First-principles data

## Rb2MgCdF6(110) (Fm-3m), slab thickness = 11.9 Å
BLYP+D3(BJ) results
remark: doubtful: it includes the strain energy of another functional's geometry
E_surf: 1.21 J m-2

## Sr6Rh2Ag(10-11) (P-31m), slab thickness = 9.5 Å
N12 results
work function: 2.20 eV

## ScTeSe(010) (Cmcm), slab thickness = 21.7 Å
DFT (PBEsol) results
E_surf: 0.54 J m-2

## Sr2IrRh4Sb3 (P-4m2), V_Rh[0] (site 1 of 3), 30-atom supercell
HSE06 hybrid DFT results
mean density of states in a window of roughly ±0.4 eV centred on EF: 0.507 states/eV per atom